In2Ca4Te5 in P-3m1, trigonal by DFT-r2SCAN → compression modulus 28 GPa